DFT results

Task: estimate the CCSD(T)//ωB97X-D3(BJ) result for gaseous PH2(tBu) (name: (tert-butyl)phosphine) (remark: not checked against measurements).
Answer: adiabatic ionization potential 8.63 eV

Task: estimate the rev-vdW-DF2//r²SCAN+rVV10 result for the reaction Al* + F* + C2H6(g) → Al(C2H5)* + HF(g) at a top Al atom (originally bonded to 3 F and 3 O) on fluorinated α-Al2O3(0001), with 10.2 F per nm² (in a rebuilt form of the surface, 1.37 nm² cell) (remark: not checked against measurements; a state may be metastable; the starting site has a lower form; the surface has many rebuilt forms, and lower ones may exist).
Answer: reaction energy ΔE for taking up the ligand 1.76 eV

Q: What does r²SCAN ΔSCF give for a pair made of interstitial nitrogen and a nitrogen substitutional in diamond cubic silicon (charge 0, atom: Si with 4 Si at 2.32 to 2.36 Å, 3.2 Å from the defect) (remark: such values missed their lab check; one k-point can split like atoms by about 0.3 eV; the frozen core may make Si's shifts 10 to 20% too large)?
A: The Si 2p XPS chemical shift relative to the defect-free host is -0.17 eV, the Si 2p BE shift due to initial-state effects, relative to the perfect lattice is -0.17 eV and the final-state contribution to the Si 2p core-level shift relative to the perfect crystal is 0.00 eV.

Task: estimate the RPBE-D3//r²SCAN+rVV10 result for GaEt3 adsorbed on α-cristobalite SiO2(101) with 2.4 OSiMe3 and 2.4 OH per nm² (molecular adsorbate, areal density 0.61 nm⁻²) (remark: not checked against measurements; distant slab atoms move, so it may depend on the cell's size; one of several forms of this termination).
Answer: adsorption energy (negative if bound) -0.61 eV

Task: estimate the RPBE on rescaled r²SCAN geometries result for a free-standing (100) slab, 2.99 nm thick, of Nb (niobium) in Im-3m, No. 229 (thickness of 18 atomic planes) (remark: not checked against measurements).
Answer: energy ΔE above the bulk crystalline phase (T = 0 K) 0.164 eV per atom and excess energy normalized by the nominal surface area at 0 K 2.12 J/m^2

Task: estimate the HSE06 on r²SCAN geometries result for an O atom (bonded to 2 Ga and 2 Zn; 3.80 Å from the defect) at an O vacancy (charge 0; the missing O was bonded to 2 Ga and 2 Zn; nearest metals Ga at 1.4 Å, Ga at 1.6 Å, Zn at 2.1 Å, Zn at 2.6 Å and Ga at 3.4 Å) in amorphous GaZnO_x (Ga/Zn = 2/1) (remark: such values missed their lab check; a learned potential made the glass; the sign means little, as η is near 1).
Answer: ¹⁷O quadrupole coupling constant (C_Q) 2.38 MHz

Q: What does r²SCAN give for the F dopant at the O site of amorphous In-Ga-O with cation ratio In:Ga = 3:1 (relative to half a molecule each of F2 and O2, electron chemical potential at the CBM, O site with original nearest neighbours Ga at 1.89, 1.98 Å and In at 2.15, 2.45 Å) (remark: a learned potential made the glass; not checked against measurements; one site in one model; in a larger cell the conduction band may take its electrons)?
A: The energy of formation for charge state -1 is 2.24 eV.

Task: estimate the PBEsol ΔSCF on r²SCAN+rVV10 geometries result for a C atom (in C5H13O2Si; bonded to 3 H and O; 2.1 Å above the adsorbate-free surface's top heavy atom) of the adsorbed product of the step N-H* + Si(nPr)(OMe)3 → N-Si(nPr)(OMe)2* + MeOH on β-Si3N4(0001) with 6.0 NH2 and 6.0 NH per nm² (coverage 0.67 per nm²) (remark: not checked against measurements; the product may have lower forms).
Answer: core-level C 1s binding-energy shift (relative to C bonded to 3 H and O in gaseous Si(nPr)(OMe)3) -1.71 eV

Task: estimate the RPBE//r²SCAN+rVV10 result for the reaction F(g) → F(surface) on initially bare CoSi2(111), ending in a Si-Co-Si trilayer, after adsorbing 0.9 F per nm² (cell area 1.10 nm²) (remark: not checked against measurements).
Answer: ΔEr averaged over coverage from 0 to this value -4.43 eV

Task: estimate the ωB97X-D3(BJ) result for the gas-phase protolysis SiH2Cl2 + HN(CH3)2 → SiH2ClN(CH3)2 + HCl.
Answer: change in entropy from reactants to products at 298 K and 1 bar -18.4 J/(mol K) and zero-point vibrational energy contribution to the heat of reaction -11.3 kJ mol⁻¹

Task: estimate the DD-PBE0 on HSE06 geometries result for F on O's site next to interstitial H in monoclinic HfO2 in P21/c (charge -1, spin 1/2, on the O site with 3 Hf at a mean 2.08 Å, about C1 symmetry, nucleus: O with 3 Hf at 2.01 to 2.11 Å, 3.53 Å from the atom with the most spin) (remark: this charge is never the stable one).
Answer: isotropic hyperfine parameter a for ¹⁷O -6.62 MHz, ¹⁷O anisotropic hfi parameter (A∥ − a)/2 -3.65 MHz, oxygen-17 quadrupole coupling constant (QCC) 1.07 MHz and atomic spin population (Voronoi partitioning) 0.059 electrons

Q: What does r²SCAN+rVV10 give for polar orthorhombic (Pca21) HfO2 with uncompensated vacancies on 1.56% of the O sites ((111) film at +2% biaxial strain, Hf32O63 cell)?
A: The average Born effective charge of Hf is 5.17 e and the average Born effective charge of O is -2.62 e.

Q: What does transition-state theory on r²SCAN+rVV10 give for the reaction HfCp2Cl2 → Hf(C5H5)Cl2* + C5H5* (with further changes of bonds; HfCp2Cl2 = dichlorobis(cyclopentadienyl)hafnium) on bare C54 TiSi2(001) surface (surface cell area 1.57 nm², p = 10 Pa) (remark: this method missed its lab check on sticking probabilities; a higher saddle may lie on the way; other bonds change too; the adsorbed molecule has a nearly broken bond; the saddle may be that of another motion; the slab has a lower form)?
A: The log₁₀ of the Arrhenius prefactor for the surface reaction starting from the adsorbed state, in s⁻¹, at 250 °C is 12.6 and the log10 of the rate constant from the adsorbed state in s⁻¹ at 250 °C is 12.7.

Task: estimate the PBE0-D3(BJ)//ωB97X-D3(BJ) result for the gas-phase dissociative electron attachment e⁻ + SnCl2(PMe3) → SnCl2⁻ + PMe3 (remark: not checked against measurements).
Answer: thermochemical onset at 0 K -0.40 eV

Task: estimate the scalar-relativistic LDA result for the isolated neutral Ga–Os diatomic system (CM-frame energies, classical scattering off the repulsive wall of the lowest electronic state found) (remark: not checked against measurements).
Answer: MTCS at 100 eV 4.44 Å², MTCS at 300 eV 2.88 Å², MTCS at 1000 eV 1.65 Å² and MTCS at 3000 eV 0.935 Å²

Q: What does r²SCAN+rVV10//rev-vdW-DF2 give for the reaction Ta(CO)* → Ta* + CO* on Si-terminated TaSi2(10-12) (remark: this method puts whole depositions too far uphill; the surface itself rearranges)?
A: The energy of reaction with all species adsorbed separately is 1.05 eV.

Task: estimate the DD-PBE0 result for an O vacancy holding two H in amorphous In-Zn oxide (In:Zn = 1:2) (remark: a learned potential made the glass; not checked against measurements).
Answer: standard deviation over sites of the Fermi level at which charge states +2 and 0 have equal formation energy 0.17 eV and spread (1σ) of the +2/0 defect transition level over sites, once any downhill hop has occurred in each charge state 0.18 eV

Q: What does r²SCAN give for a free-standing (100) slab, 1.83 nm thick, of ZrN (zirconium nitride) in Fm-3m, No. 225 (thickness 8 ML, temperature 300 K, current direction [011]) (remark: not checked against measurements)?
A: The width-normalised ballistic conductance for a chemical potential shift of -0.2 eV is 22.4 G₀/nm, the width-normalised ballistic conductance for a chemical potential shift of -0.1 eV is 23.0 G₀/nm, the width-normalised ballistic conductance for a chemical potential shift of +0.1 eV is 24.1 G₀/nm and the width-normalised ballistic conductance for a chemical potential shift of +0.2 eV is 25.4 G₀/nm.

Task: estimate the GGA-PBEsol result for Heusler AlCu2Sc (remark: not checked against measurements).
Answer: ρ₀λ product (constant mean free path approximation) 12.1 ×10⁻¹⁶ Ω m²

Task: estimate the optB88-vdW//rev-vdW-DF2 result for *H2O → *OH + *H on Ru(10-15) predosed with oxygen to 8.9 atoms nm⁻² (A = 1.35 nm²) (remark: the same calculation in rev-vdW-DF2 missed its lab check on clean surfaces' barriers; the layer rearranges into a higher form than its reference, and a lower one may exist; the search may have missed a lower arrangement of the layer).
Answer: barrier height from the adsorbed reactant to the transition state 1.55 eV, reverse reaction barrier with respect to separately adsorbed products 0.96 eV, ETS relative to the gas-phase reactant 0.51 eV and ETS(covered) − ETS(clean), both relative to the gas phase 0.79 eV

Q: What does r²SCAN give for an O atom (bonded to 2 In and 1 Ga; 3.55 Å from the defect) at interstitial H (charge -1; as a hydroxyl; nearest metals Ga at 2.4 Å, Zn at 2.5 Å, Zn at 2.9 Å, Zn at 2.9 Å and Ga at 3.1 Å) in amorphous InGaZnO4 (cooled at 3 K/ps) (remark: not checked against measurements; a learned potential made the glass; metals trap two of the electrons, and in HSE06 such forms are almost never as stable as charge +1; without the cell's charged background, about 0.2 eV higher per unit of positive charge; with the core hole its sign may differ)?
A: The initial-state O 1s core-level binding energy shift relative to the O average in the defect-free film is -0.48 eV and the initial-state chemical shift of the O 1s XPS binding energy from the same atom's defect-free value is -0.03 eV.

Task: estimate the r²SCAN+rVV10 result for single Ga atom on freestanding 1T-TiS2 monolayer with one S vacancy in the top S layer (adsorbed state for incidence from below) (remark: this method missed its lab check).
Answer: out-of-plane position relative to the sheet centre plane -3.12 Å

Q: What does LAK on r²SCAN geometries give for an O atom (bonded to 1 In and 2 Zn; 3.52 Å from the defect) at an O vacancy holding one H (charge +1; as H on metal; the missing O was bonded to 2 In and 2 Zn; nearest metals In at 2.1 Å, Zn at 2.2 Å, Zn at 2.6 Å, In at 2.6 Å and Zn at 3.3 Å) in amorphous InZnO_x (In/Zn = 2/1) (remark: such values missed their lab check; a learned potential made the glass)?
A: The ¹⁷O quadrupole coupling constant (C_Q) is 4.49 MHz.

Task: estimate the GGA-PBEsol result for wurtzite Al0.75Sc0.25N with Zn on 8.33% of the cation sites and Ti on 8.33% of the cation sites (stress-free, one quasi-random Al28Sc12Ti4Zn4N48 cell, single domain) (remark: not checked against measurements).
Answer: e33 2.59 C/m2, e31 -0.69 C/m2, e15 -0.24 C/m2 and substrate-clamped piezoelectric coefficient (e31,f) -2.45 C/m2